formula, symmetry, system, functional, mean atomic volume [A^3/atom]
YMnSb2, P4/nmm, -, PBEsol, 22
In2B3N4As, Imm2, +4.5% biaxial strain in the (001) plane, r2SCAN+D3(BJ), 12